Y3AsSb2 in Fmmm was studied in r2SCAN meta-GGA, where its bulk modulus B equals 68 GPa.

Within r2SCAN meta-GGA, CaIrAl3Ga3 in P4mm is found to have a formation energy from the elements of -0.49 eV per atom.

Within MACE-MPA-0 (machine-learned potential), neutral antisite Si on the Ge sublattice (site 5 of 6) in Ge6Si5C in Pm (72-atom simulation cell, with respect to the elemental phases) is found to have a formation enthalpy of -0.01 eV.

K8Na3Tl13 in R-3m was studied in HSE06 hybrid DFT, where its DOS near E_F (about ±0.4 eV) equals 0.387 states/eV per atom.

MgGeP2 in I-42d was studied in HSE06 hybrid DFT, where its theoretical largest gap near E_F equals 2.097 eV and its theoretical energy gap between occupied and unoccupied states equals 2.097 eV. Experiment gives MgGeP2 (sphalerite, F-43m) a band gap of 2.0 eV.

Within vdW-DF3-opt1, the (010) facet of Hf2TiC2 in C2/m (9.2 Å slab) is found to have a DOS near E_F (about ±0.2 eV) of 0.400 states/eV per atom.

Within r2SCAN meta-GGA, Zn incorporated on the Al sublattice in LaAl2Ge2 in P-3m1 (site fraction 1/12) is found to have a substitution energy of -0.14 eV.

Within HSE06 hybrid DFT, the (001) facet of Mg3ZnAl in C2/m (8.3 Å slab) is found to have a DOS near E_F (about ±0.2 eV) of 0.304 states/eV per atom.

The (100) facet of ordered Sr0.5Ca0.5Si2 in I-4m2 (8.6 Å slab) was studied in r2SCAN meta-GGA, where its DOS near E_F (about ±0.2 eV) equals 0.326 states/eV per atom.

In2ZnN in Cmcm was studied in PET-MAD-S 1.6 (machine-learned potential), where its cell volume per atom equals 16.8 A^3/atom.

Within MACE-MPA-0+D3(BJ) (machine-learned potential), neutral antisite Al on the Ga sublattice (site 1 of 2) in ordered Ga0.75Al0.25N in I-42m (32-atom simulation cell, with respect to the elemental phases) is found to have a formation enthalpy of -1.83 eV.

Within r2SCAN meta-GGA, VInSbF6 in P3 is found to have a maximum atom-resolved spin moment of 2.360 μB.

The (001) facet of Na2Li2HfO4 in C2/m (18.4 Å slab) was studied in BEEF-vdW, where its electron affinity equals 1.78 eV.

Mn2VPO7 in Cm was studied in HISS, where its theoretical largest gap near E_F equals 3.868 eV, its theoretical energy gap between occupied and unoccupied states equals 3.868 eV and its maximum atom-resolved spin moment equals 4.417 μB.

The (100) facet of Sc3Cu in Pnma (9.2 Å slab) was studied in HISS (remark: doubtful: it includes the strain energy of another functional's geometry), where its surface energy equals 1.45 J m⁻².

The (10-10) surface of BaTiV2O8 in P-3m1 (9.5 Å film) was studied in HSE06 hybrid DFT, where its theoretical min. direct gap equals 4.188 eV.

Within GGA-PBEsol, Mn2Rh3Ge in P-3m1 is found to have a net magnetization of 1.49 μB/atom.

The (11-20) facet of SrSnTeO6 in P312 (10.7 Å slab) was studied in SCAN+rVV10, where its valence band maximum below the vacuum level equals 7.11 eV.

Within r2SCAN meta-GGA, Cd incorporated on the Cu sublattice in AgCuInGaSe4 in I-4 (site fraction 1/4) is found to have a cell parameter a of 5.964 Å, a c of 11.48 Å, an average nearest-neighbor distance at the 4-coordinate dopant site of 2.654 Å and a volume change per atom of 3.253 %.

Within HSE06 hybrid DFT, the (010) surface of Pd7In3 in C2/m (8.2 Å film) is found to have a theoretical electronic band gap of 0.00 eV.

Within LAK, Ta2NbRu3GeSi2 in Amm2 (remark: doubtful: it includes the strain energy of another functional's geometry) is found to have a mixing energy relative to Ta3Ru3GeSi2 and Nb3Ru3GeSi2 in the P-62m structure of -0.353 meV per atom.

Within r2SCAN+SOC, the neutral Ti vacancy (3-fold site) in Ti3PtC2 in P63/mmc (48-atom simulation cell, with respect to the elemental phases) is found to have a formation enthalpy of 4.99 eV.

Within GGA-PBEsol, S incorporated on the Se sublattice (6-fold site) in Nb6SnSe8 in P-3 (site fraction 1/16) (remark: doubtful: the average over energy may be far from the value at the Fermi level itself, and can even change the other way) is found to have a DOS near E_F (about ±0.4 eV) of 0.408 states/eV per atom.

The neutral As vacancy (site 3 of 4) in Al8P3As4Sb in Pm (64-atom simulation cell, with respect to the elemental phases) was studied in DFT-LDA (remark: doubtful: it includes the strain energy of another functional's geometry), where its formation enthalpy equals 3.94 eV.

Within GGA-PBEsol, the (100) facet of MnAl3 in P42/mnm (12.4 Å slab) is found to have a surface energy of 1.88 J m⁻².

The (010) facet of Bi2Te2Se in P21/m (10.8 Å slab) was studied in SCAN (remark: doubtful: the cell's symmetry or starting geometry may have kept it from a lower structure), where its theoretical min. direct gap equals 0.396 eV. In experiments on bulk Bi2Te2Se (R-3m), the band gap is 0.3 eV.

W incorporated on the Ti sublattice in D019 Ti3In in P63/mmc (site fraction 1/18) was studied in r2SCAN meta-GGA, where its substitution energy equals 0.59 eV.

Within MS2, Ru incorporated on the Cd sublattice in cadmium diarsenide in I4122 (site fraction 1/8) (remark: doubtful: it includes the strain energy of another functional's geometry) is found to have a substitution energy of 2.06 eV.

Within HSE06 hybrid DFT, Sc incorporated on the Ba sublattice (6-fold site) in mazorite (Ba3P2O8) (16.7% Sc-doped) is found to have a cell parameter a of 5.549 Å, a c of 20.87 Å and a volume change per atom of -3.239 %.

Zn incorporated on the Al sublattice (11-fold site) in Pt2Al3 in P-3m1 (site fraction 1/27) was studied in rev-vdW-DF2 (remark: doubtful: it includes the strain energy of another functional's geometry), where its substitution energy equals 0.80 eV.

Within MACE-MPA-0 (machine-learned potential), the (11-20) surface of Be2Zn3Se5 in R3m (5.8 Å film) is found to have a surface energy of 0.31 J m⁻².

Neutral antisite As on the Al sublattice (site 5 of 5) in InAl5As5Sb in Pm (24-atom simulation cell, with respect to the elemental phases) was studied in HSE06 hybrid DFT (remark: doubtful: it includes the strain energy of another functional's geometry), where its formation enthalpy equals 2.56 eV.